[PBEsol+D3(BJ)] fluorite CdF2 [Fm-3m], (111) surface, 19.0 Å film (remark: doubtful: it includes the strain energy of another functional's geometry): surface energy = 0.7 J m⁻²
[LDA] ThCr2Si2-type BaRh2As2 (101) surface, 11.5-Å-thick slab: surface energy = 1.1 J m⁻²
[PBEsol] α-quartz silicon(IV) oxide (0001) surface, 9.1-Å-thick slab: surface energy = 2.4 J m⁻² [expt.: SiO2 (quartz, P3121): mean surface energy 0.78 J/m² (powder)]
[PET-MAD-S 1.6 (machine-learned potential)] Al3PAs2 (010) surface [Cc], 17.9-Å-thick slab: surface energy = 0.9 J m⁻²
[MACE-MPA-0 (machine-learned potential)] CoNiAl2 [P4/mmm], (110) surface, 6.1 Å film: surface energy = 1.8 J m⁻²
[LAK] Ba3GaN3 [P63/m], (0001) surface, 14.2 Å film (remark: doubtful: it includes the strain energy of another functional's geometry): surface energy = 0.4 J m⁻²
[PBEsol] ordered Sc0.5Ga0.5N (010) surface [Pmc2_1], 11.8-Å-thick slab: surface energy = 1.8 J m⁻²
[PBEsol] 1T-NiTe2 [P-3m1], (10-10) surface, 16.6 Å film: surface energy = 0.6 J m⁻²
[RPBE] In2Al5 [C2/m], (100) surface, 13.4 Å film: surface energy = 0.7 J m⁻²
[r²SCAN] intermetallic PdNi5 (001) surface [P2/m], 18.3-Å-thick slab (remark: doubtful: it includes the strain energy of another functional's geometry): surface energy = 2.2 J m⁻²
[PBE] ordered Sc0.75In0.25N (11-20) surface [R-3m], 4.9-Å-thick slab: surface energy = 2.5 J m⁻²
[RPBE+D3] intermetallic Al3Ag (111) surface [Pm-3m], 18.8-Å-thick slab (remark: doubtful: it includes the strain energy of another functional's geometry): surface energy = 0.9 J m⁻²
[SevenNet-0 (machine-learned potential)] ordered Ta0.5Nb0.5Al3 (010) surface [C2/m], 7.7-Å-thick slab: surface energy = 1.5 J m⁻²
[PBEsol] intermetallic NbNi2In (110) surface [P4/mmm], 4.4-Å-thick slab: surface energy = 1.4 J m⁻²
[PBE] intermetallic Mg2PdZn (110) surface [P4/mmm], 4.5-Å-thick slab (remark: doubtful: it includes the strain energy of another functional's geometry): surface energy = 0.9 J m⁻²
[r²SCAN] KO3Br (11-20) surface [R3m], 18.1-Å-thick slab (remark: doubtful: it includes the strain energy of another functional's geometry): surface energy = 0.2 J m⁻²
[r²SCAN] yttrium gold germanide YAuGe [P6_3mc], (11-20) facet, 8.9-Å-thick slab (remark: doubtful: it includes the strain energy of another functional's geometry): surface energy = 1.4 J m⁻²
[PBE+D4] lutetium orthoaluminate (11-20) surface [R3c], 10.5-Å-thick slab (remark: doubtful: it includes the strain energy of another functional's geometry): surface energy = 1.6 J m⁻²
[vdW-DF] TaW [Cmmm], (100) surface, 9.7 Å film (remark: doubtful: it includes the strain energy of another functional's geometry): surface energy = 3.5 J m⁻²
[PBEsol] niobium tungsten titanium oxide NbWTi2O8 [Immm], (001) facet, 10.2-Å-thick slab: surface energy = 0.8 J m⁻²
[PBEsol] intermetallic NiAl5 (001) surface [P2/m], 19.7-Å-thick slab (remark: doubtful: the cells may differ in a second way, such as a distortion that only some of them made, so their differences needn't come from the stated change): surface energy = 0.9 J m⁻²
[PBEsol] antifluorite dilithium selenide (110) surface, 17.0-Å-thick slab (remark: doubtful: it includes the strain energy of another functional's geometry): surface energy = 0.5 J m⁻²
[MACE-MPA-0 (machine-learned potential)] In2PAs [R3m], (11-20) surface, 10.6 Å film: surface energy = 0.5 J m⁻²
[PBE] CrPAs (100) surface [C2/m], 7.3-Å-thick slab (remark: doubtful: it includes the strain energy of another functional's geometry): surface energy = 1.3 J m⁻²